Computed values

Calculations on LaGaO₃ (Imma) with PBE yield a density of 6.986 g cm⁻³, a nearest-neighbor distance averaged over all atoms of 2.082 Å, an a-axis lattice constant of 5.543 Å, a length of lattice vector b of 7.863 Å, a c-axis lattice parameter of 5.598 Å and a shortest interatomic distance involving Ga of 2.002 Å. As measured, LaGaO3 (perovskite, Pnma) has a density of 7.208 g/cm³ (from unit-cell volume).